Computed values

We ran r²SCAN+rVV10 on one NH3 molecule in amorphous GeS2 (at one cell's bottleneck, in a ring of 11 Ge and 11 S atoms, centred 2.4 Å from the nearest atom of the undisturbed glass, closest contact H to S 2.24 Å, at the transition state) (remark: a learned potential made the glass; the barrier is only a lower bound for its path; a lower path may be missing) and found that its net charge of the molecule from Bader analysis is -0.02 e, its maximum bond length in the molecule is 1.019 Å, its maximum host-atom displacement is 0.74 Å and its glass strain energy is 0.43 eV. When one Cl2 molecule in borophosphosilicate glass with three B and two P to 14 Si (modelled as Si28B6P4O75) (at one cell's bottleneck, in a ring of 8 Si, 1 B, 2 P and 11 O atoms, centred 1.82 Å from the nearest atom of the undisturbed glass, closest contact Cl to O 2.68 Å, at the transition state) is calculated with r²SCAN+rVV10 (remark: the glass is a bond-switching model), the net charge of the molecule from Bader analysis is 0.01 e, the internuclear distance of the molecule's bond is 1.962 Å, the maximum host-atom displacement is 1.01 Å and the glass strain energy is 0.78 eV. When one H2O molecule in ZnSnO₃ in the amorphous state (lowest-energy interstitial site of one cell, centre 1.4 Å from the nearest pristine host atom, shortest contact with the host H···O 1.35 Å, static configuration) is calculated with r²SCAN+rVV10 (remark: a learned potential made the glass; bonds of the glass change; for the intact gas, which may also react with the glass; the energy may include a settling of the glass), the net charge of the molecule from Bader analysis is -0.03 e, the maximum bond length in the molecule is 1.053 Å, the maximum host-atom displacement is 1.44 Å and the glass strain energy is 1.02 eV. When one triplet O2 molecule in Nb₂O₅ in the amorphous state (at one cell's bottleneck, in a ring of 5 Nb and 5 O atoms, centred 2.16 Å from the nearest atom of the undisturbed glass, closest contact O to O 2.47 Å, at the transition state) is calculated with r²SCAN+rVV10 (remark: a learned potential made the glass; the search can miss sites where the gas takes an electron or reacts), the net charge of the molecule from Bader analysis is -0.07 e, the ratio of the molecule's spin magnetic moment to its gas-phase value is 0.96, the internuclear distance of the molecule's bond is 1.225 Å, the maximum host-atom displacement is 0.32 Å and the glass strain energy is 0.39 eV. We ran r²SCAN+rVV10 on one H2O molecule in ZrSiO₄ in the amorphous state (lowest-energy interstitial site of one cell, centre 2.35 Å from the nearest pristine host atom, shortest contact with the host H···O 1.55 Å, static configuration) (remark: a learned potential made the glass; for the intact gas, which may also react with the glass) and found that its net charge of the molecule from Bader analysis is -0.01 e, its maximum bond length in the molecule is 1.001 Å, its maximum host-atom displacement is 0.40 Å and its glass strain energy is 0.48 eV. We ran r²SCAN+rVV10 on one triplet O2 molecule in Si₄₄O₆₆ model of amorphous SiOₓ with x = 1.5 (static, min.-energy site, 1 cell, d(center–nearest atom) = 2.99 Å in pristine glass, min. contact d(O···O) = 2.93 Å) (remark: the glass is a bond-switching model; the search can miss sites where the gas takes an electron or reacts) and found that its net charge of the molecule from Bader analysis is -0.02 e, its ratio of the molecule's spin magnetic moment to its gas-phase value is 0.99, its internuclear distance of the molecule's bond is 1.224 Å, its maximum host-atom displacement is 0.04 Å and its glass strain energy is 0.00 eV. When one triplet O2 molecule in Na₂Si₂O₅ in the amorphous state (lowest-energy interstitial site of one cell, centre 2.87 Å from the nearest pristine host atom, shortest contact with the host O···Na 2.55 Å, static configuration) is calculated with r²SCAN+rVV10 (remark: a learned potential made the glass; bonds of the glass change; the search can miss sites where the gas takes an electron or reacts), the net charge of the molecule from Bader analysis is -0.07 e, the ratio of the molecule's spin magnetic moment to its gas-phase value is 0.97, the internuclear distance of the molecule's bond is 1.228 Å, the maximum host-atom displacement is 1.47 Å and the glass strain energy is 0.03 eV. We ran r²SCAN+rVV10 on one H2 molecule in Zr₂Al₂O₇ in the amorphous state (at one cell's bottleneck, in a ring of 2 Al, 3 Zr and 5 O atoms, centred 1.23 Å from the nearest atom of the undisturbed glass, closest contact H to O 1.71 Å, at the transition state) (remark: a learned potential made the glass; bonds of the glass change; for the intact gas, which may also react with the glass; one of the path's saddles is unconfirmed, so the barrier may be too low; a lower path may be missing) and found that its net charge of the molecule from Bader analysis is -0.05 e, its internuclear distance of the molecule's bond is 0.755 Å, its maximum host-atom displacement is 1.11 Å, its glass strain energy is 1.13 eV and its residual deformation energy of the host after guest removal is 0.06 eV.